DFT results

When TiNbSi₄C₆ (No. 25) is calculated with HISS, the bulk modulus is 226 GPa.
We ran PBEsol on Ru3PtNi2 (P3m1) and found that its bulk modulus is 283 GPa.
When Sr₃CaAu (No. 221) is calculated with MACE-MPA-0 (machine-learned potential), the bulk modulus is 19 GPa.
We ran r²SCAN on NaLiBe₂Bi₂ (No. 164) (remark: doubtful: the cell is unstable against strain in DFT) and found that its bulk modulus is 34 GPa.
We ran MACE-MPA-0 (machine-learned potential) on Eu2HfZrP4 (P2/m) (remark: not the ground state) and found that its bulk modulus is 87 GPa.
We ran MACE-MPA-0 (machine-learned potential) on ZnGa₂O₄ (No. 74) and found that its bulk modulus is 173 GPa. In experiments on ZnGa2O4 (spinel, Fd-3m), the bulk modulus is 233 GPa.
When VPt₅ (No. 65) is calculated with PBEsol, the bulk modulus is 280 GPa.
When Ga₂Al₂PSbAs₂ (No. 42) is calculated with PET-OMat-S (machine-learned potential), the bulk modulus is 62 GPa.
We ran HSE06 on Sn4S7Te (R3m) and found that its bulk modulus is 42 GPa.
When AgBC4P4 (P-43m) is calculated with PET-OMAD-S (machine-learned potential), the bulk modulus is 30 GPa.
When Ca₂ZnO₂ClBr (No. 107) is calculated with GAM, the bulk modulus is 35 GPa.
We ran HSE06 on LuOH (No. 166) and found that its bulk modulus is 123 GPa.
When ZnSiN₂ (No. 122) is calculated with PET-MAD-S 1.6+D3(BJ) (machine-learned potential), the bulk modulus is 210 GPa.
When Ba₃Sr₃As₄P₂ (No. 189) is calculated with r²SCAN, the bulk modulus is 41 GPa.
When CsSrInCl₆ (No. 149) is calculated with PET-MAD-S 1.6 (machine-learned potential), the bulk modulus is 14 GPa.
When I4BrCl (P1) is calculated with rVV10, the bulk modulus is 12 GPa.
When Zr3TiAg2Cu2 (I4mm) is calculated with PET-OMat-S (machine-learned potential), the bulk modulus is 106 GPa.
When BaMg2O3 (P-3m1) is calculated with PBEsol, the bulk modulus is 112 GPa.
When PbPtS₃Se (No. 12) is calculated with PET-OMAD-S (machine-learned potential), the bulk modulus is 33 GPa.
We ran HISS on SrPt3In2 (P6/mmm) and found that its bulk modulus is 120 GPa.
When ZrCo3Al2 (P4/mmm) is calculated with PBEsol, the bulk modulus is 180 GPa.
When VFe₂Ni₉ (No. 71) is calculated with MACE-MPA-0 (machine-learned potential), the bulk modulus is 209 GPa.
We ran r²SCAN on MgTi₃N (No. 221) and found that its bulk modulus is 149 GPa.
We ran r²SCAN on Y2PdZnO6 (R-3) and found that its bulk modulus is 123 GPa.